Computed values

At the HSE06 level, In4BiSb3O8 [R-3m, #166] (remark: doubtful: it includes the strain energy of another functional's geometry) shows an E_mix (ref. InBiO2 and InSbO2, both R-3m) of -2.854 meV per atom.